Crystal & Space group & System & Functional & Remark & Result \\
\hline
indium aluminum phosphide (InAlP2) & P-4m2, #115 & +2% biaxial strain in the (001) plane & DFT (PBEsol) & without LO-TO splitting & highest zone-center phonon 407 cm-1 \\
barium carbide (Ba3C) & P6_3/mcm, #193 & +1% biaxial strain in the (0001) plane & DFT (PBE) & - & density of states within about 0.2 eV of the Fermi level 0.949 states/eV per atom \\
Al2CS & R3m, #160 & - & DFT-LDA & without LO-TO splitting & highest zone-center phonon 750 cm-1 \\
ZrGe2SiS8 & C2/m & - & DFT-LDA & - & density of states within about 0.4 eV of the Fermi level 0.187 states/eV per atom \\